Calculated properties

Crystal; Symmetry; Theory; Average distance between Ge and its 6 nearest neighbours [Å]; Average distance between Sn and its 6 nearest neighbours [Å]
Zn2SnGe2O8; C2/m; r2SCAN; 1.916; 2.054